r²SCAN run on amorphous In-Ga-Zn oxide (In:Ga:Zn = 2:1:3), O atom (bonded to 2 Ga and 1 Zn; 3.90 Å from the defect) at an O vacancy (charge +2; the missing O was bonded to 1 In, 1 Ga and 2 Zn; nearest metals Zn at 2.1 Å, Zn at 2.2 Å, In at 2.4 Å, Ga at 2.5 Å and In at 3.0 Å) (remark: not checked against measurements; a learned potential made the glass; without the cell's charged background, about 0.2 eV higher per unit of positive charge; with the core hole its sign may differ) finished: initial-state O 1s core-level shift (CLS) from the mean O binding energy in the defect-free film = 0.28 eV, initial-state chemical shift of the O 1s XPS binding energy from the same atom's defect-free value = 0.21 eV
r²SCAN run on amorphous mixed oxide of indium, gallium and zinc in the atomic proportions 3:1:2, O atom (bonded to 2 In and 1 Ga; 2.71 Å from the defect) at an O vacancy holding two H (charge 0; as two H on metals; the missing O was bonded to 2 In and 1 Ga; nearest metals In at 1.8 Å, Ga at 2.1 Å, In at 2.4 Å, Ga at 3.1 Å and Zn at 3.4 Å) (remark: not checked against measurements; a learned potential made the glass; includes a lasting rearrangement of the glass; with the core hole its sign may differ) finished: initial-state O 1s core-level shift (CLS) from the mean O binding energy in the defect-free film = 0.06 eV, initial-state chemical shift of the O 1s XPS binding energy from the same atom's defect-free value = -0.02 eV
r²SCAN run on amorphous InGaZnO4, O atom (bonded to 1 Ga and 3 Zn; 2.95 Å from the defect) at an O vacancy (charge 0; the missing O was bonded to 1 In, 1 Ga and 2 Zn; nearest metals Zn at 1.5 Å, Ga at 2.0 Å, Zn at 2.3 Å, In at 2.9 Å and Ga at 3.3 Å) (remark: not checked against measurements; a learned potential made the glass; with the core hole its sign may differ) finished: initial-state O 1s core-level shift (CLS) from the mean O binding energy in the defect-free film = 1.16 eV, initial-state chemical shift of the O 1s XPS binding energy from the same atom's defect-free value = 0.38 eV
r²SCAN run on amorphous mixed oxide of indium, gallium and zinc in the atomic proportions 1:3:2, O atom (bonded to 3 Ga and 1 Zn; 2.67 Å from the defect) at interstitial H (charge +1; as a hydroxyl; nearest metals Ga at 2.5 Å, In at 2.6 Å, Zn at 2.7 Å, Ga at 2.9 Å and Ga at 3.3 Å) (remark: not checked against measurements; a learned potential made the glass; without the cell's charged background, about 0.2 eV higher per unit of positive charge; with the core hole its sign may differ) finished: initial-state O 1s core-level shift (CLS) from the mean O binding energy in the defect-free film = 0.53 eV, initial-state chemical shift of the O 1s XPS binding energy from the same atom's defect-free value = -0.02 eV
r²SCAN run on amorphous In-Ga-Zn oxide (In:Ga:Zn = 1:3:6), O atom (bonded to 1 Ga and 2 Zn; 3.16 Å from the defect) at an O vacancy (charge 0; the missing O was bonded to 1 Ga and 3 Zn; nearest metals Zn at 2.1 Å, Zn at 2.1 Å, Zn at 2.5 Å, Ga at 2.6 Å and Ga at 3.1 Å) (remark: not checked against measurements; a learned potential made the glass; with the core hole its sign may differ) finished: initial-state O 1s core-level shift (CLS) from the mean O binding energy in the defect-free film = 0.17 eV, initial-state chemical shift of the O 1s XPS binding energy from the same atom's defect-free value = -0.17 eV
r²SCAN run on amorphous In-Ga-Zn oxide (In:Ga:Zn = 1:1:2), O atom (bonded to 1 In, 1 Ga and 2 Zn; 3.06 Å from the defect) at an O vacancy (charge 0; the missing O was bonded to 2 In and 2 Zn; nearest metals Zn at 1.7 Å, In at 2.2 Å, In at 2.6 Å, Zn at 3.0 Å and Ga at 3.1 Å) (remark: not checked against measurements; a learned potential made the glass; with the core hole its sign may differ) finished: initial-state O 1s core-level shift (CLS) from the mean O binding energy in the defect-free film = -0.33 eV, initial-state chemical shift of the O 1s XPS binding energy from the same atom's defect-free value = -0.15 eV
r²SCAN run on amorphous Ga2O3, O atom (of a hydroxyl; neighbours Ga at 1.84 Å (which has 4 O), Ga at 1.87 Å (5 O); H at 1.006 Å; 1.01 Å from the defect) at interstitial H (charge +1; as a hydroxyl; nearest metals Ga at 2.3 Å, Ga at 2.4 Å, Ga at 2.4 Å, Ga at 2.8 Å and Ga at 3.0 Å) (remark: not checked against measurements; a learned potential made the glass; without the cell's charged background, about 0.2 eV higher per unit of positive charge; with the core hole its sign may differ) finished: initial-state O 1s core-level shift (CLS) from the mean O binding energy in the defect-free film = 0.80 eV, initial-state chemical shift of the O 1s XPS binding energy from the same atom's defect-free value = 1.78 eV
r²SCAN run on Ga-Zn-O in the amorphous phase (Ga:Zn at. ratio 2:1), O vacancy holding one H (charge -1; with two electrons trapped on metals) (remark: not checked against measurements; a learned potential made the glass; without the cell's charged background, about 0.2 eV higher per unit of positive charge; with the core hole its sign may differ; some sites include a lasting rearrangement of the glass; most sites are probably less stable than at charge +1) finished: initial-state O 1s BE shift (avg. over O within 4 Å of the defect vs. same atoms without it, avg. of 6 sites) = -0.09 eV, initial-state ΔE_B(O 1s) (mean for the defect's O neighbors within 4 Å, referenced to the same atoms in the defect-free cell, lowest of 6 sites) = -0.25 eV, initial-state O 1s binding energy shift (averaged over O atoms within 4 Å of the defect, relative to the same atoms in the defect-free structure, maximum of 6 sites) = 0.19 eV